{"compound": "monoclinic germanium(IV) oxide (GeO2)", "space_group": "Cc, monoclinic", "system": "(0 1 0) slab, 8.9 Å thin film", "method": "r²SCAN", "remark": "doubtful: the cells may differ in a second way, such as a distortion that only some of them made, so their differences needn't come from the stated change", "ionization energy [eV]": 8.61}
{"compound": "Be3N2", "system": "(10-10) film, about 7 Å thick", "method": "GGA-PBEsol", "ionization energy [eV]": 5.10}